Task: estimate the PBEsol+DMFT result for intermetallic Cr$_{13}$CoIr$_{2}$ (P4/mmm).
Answer: calculated bandgap 0.00 eV